DFT results

Compound & Case & Functional & Calculated smallest direct gap [eV] \\
\hline
Hf2N2IBr & sheet & HSE06@PBE & 3.226 \\